DFT results

## CsPbNbS$_{4}$ (P2$_{1}$/m)
r2SCAN+rVV10 results
theoretical minimum direct band gap: 2.61 eV
theoretical band gap including spin-orbit coupling: 2.28 eV

## Y$_{3}$HfAs$_{4}$ (Cmmm)
DFT-r2SCAN results
average Bader charge of Y: 1.78 e
average Bader charge of Hf: 1.85 e
average Bader charge of As: -1.80 e

## KLi3Pa2S6 (C2/m)
DFT-HSE06 results
theoretical minimum direct band gap: 2.05 eV

## CuZn$_{2}$GaS$_{4}$ (I-42m)
DFT-r2SCAN results
m$_{e}$*: 0.20 m_0

## Rb$_{6}$ZnBr$_{8}$ (R-3)
r2SCAN+rVV10 results
mean atomic volume: 35.5 Å³/atom

## NaMnBr$_{2}$Cl (Cmcm)
r2SCAN+U+rVV10 results
effective mass of electrons along the crystallographic a axis: 0.61 m_0

## MnPd$_{4}$Au$_{3}$ (I4/mmm)
DFT-r2SCAN results
theoretical band gap: 0.00 eV

## CsLuP$_{2}$O$_{7}$ (P2$_{1}$/c)
DFT-r2SCAN results
zz component of the Cs electric-field-gradient tensor in its principal axis system: -6.68 ×10²¹ V/m²
asymmetry parameter of the electric field gradient at Cs: 0.52
Cs quadrupolar coupling constant C$_{Q}$ (absolute value): 0.554 MHz
highest nuclear quadrupole resonance frequency of cesium: 0.115 MHz
zz component of the Lu electric-field-gradient tensor in its principal axis system: 5.41 ×10²¹ V/m²
asymmetry parameter of the electric field gradient at Lu: 0.22

## ScSbTe (I4/mmm)
r2SCAN+rVV10 results
G: 36.3 GPa
E-modulus: 92.9 GPa
Poisson's ratio σ: 0.28
D$_{calc}$: 6.41 g/cm³
bulk modulus B: 69.6 GPa
universal anisotropy: 1.3

## MoSb$_{2}$ (Cmc2$_{1}$)
DFT-r2SCAN results
mean Bader basin volume V$_{Bader}$ of Mo: 17.5 Å^3
mean Bader basin volume V$_{Bader}$ of Sb: 24.0 Å^3

## Fr$_{3}$AuPo (P6$_{3}$/m)
r2SCAN+rVV10 results
zz component of the Fr electric-field-gradient tensor in its principal axis system: -12.5 ×10²¹ V/m²
asymmetry parameter of the electric field gradient at Fr: 0.25
zz component of the Po electric-field-gradient tensor in its principal axis system: -9.86 ×10²¹ V/m²
asymmetry parameter of the electric field gradient at Po: 0.00

## CaMg$_{3}$O$_{4}$ (Cmmm)
DFT-r2SCAN results
compression modulus: 149 GPa

## SrPdZnSb$_{2}$ (P4/nmm)
DFT-r2SCAN results
ε″ (interband, 3 eV): 17
ε″ (interband, 5 eV): 7.9

## Li$_{2}$CrO$_{4}$·2H$_{2}$O (P2$_{1}$2$_{1}$2$_{1}$)
DFT-r2SCAN results
effective hole mass parallel to b: 25 m_0
m*$_{h}$,∥c: 35 m_0

## K$_{2}$TlBiCl$_{6}$ (R3)
r2SCAN+rVV10 results
m$_{e}$* (DOS): 5.2 m_0
electron effective density of states (Nc) at 300 K: 3e+20 per cm³
spacing of the two lowest CBs: 0.00 eV
effective mass (holes): 0.65 m_0
hole density-of-states effective mass: 0.62 m_0
valence-band effective DOS at 300 K: 1.2e+19 per cm³

## Sc$_{3}$Ir$_{3}$Ge$_{2}$Si (P-62m)
DFT-r2SCAN results
ε″ (interband, 0.5 eV): 20
ε″ (interband, 0.75 eV): 13
ε″ (interband, 1 eV): 19
ε″ (interband, 1.25 eV): 15
ε″ (interband, 1.5 eV): 16
ε″ (interband, 2 eV): 16

## K$_{4}$Y$_{3}$BiSe$_{8}$ (R-3m)
r2SCAN+rVV10 results
number of 3p electrons per potassium atom in filled states: 6.0
mean energy of the filled potassium 3p states measured from the valence band edge: -13.08 eV
number of 4d electrons per yttrium atom in filled states: 1.7
number of 6s electrons per bismuth atom in filled states: 2.0
mean energy of the filled bismuth 6s states measured from the valence band edge: -9.57 eV
number of 6p electrons per bismuth atom in filled states: 2.2

## La$_{3}$Ga$_{5}$HfO$_{14}$ (P321)
DFT-HSE06 results
theoretical minimum direct band gap: 5.61 eV
theoretical band gap including spin-orbit coupling: 5.57 eV
theoretical smallest direct gap including spin–orbit coupling (SOC): 5.61 eV

## Ti8PdSi2Bi4 (I-42m)
DFT-r2SCAN results
Ti 3d projected DOS at the Fermi level (states/eV per Ti atom): 1.15
Pd 4d projected DOS at the Fermi level (states/eV per Pd atom): 0.28
Si 3p projected DOS at the Fermi level (states/eV per Si atom): 0.043
Bi 6s projected DOS at the Fermi level (states/eV per Bi atom): 0.008
Bi 6p projected DOS at the Fermi level (states/eV per Bi atom): 0.21

## SbCl$_{3}$ (Pnma)
r2SCAN+rVV10 results
theoretical band gap: 3.89 eV

## Sr6BiAlB6O18 (R-3)
DFT-r2SCAN results
elastic tensor component C$_{15}$: 5.6 GPa

## Hf$_{2}$BCl$_{2}$ (R-3m)
r2SCAN+rVV10 results
formation energy from the elements: -1.62 eV/atom

## Rb$_{2}$KNpF$_{6}$ (P2$_{1}$/c)
r2SCAN+U results
unsigned on-site spin magnetic moment (Np, w/ SOC): 3.32 μB
total m$_{s}$ (with SOC): 3.88 μB per formula unit

## Y3Ni4Cu2 (C2/m)
DFT-r2SCAN results
mean atomic volume: 16.9 Å³/atom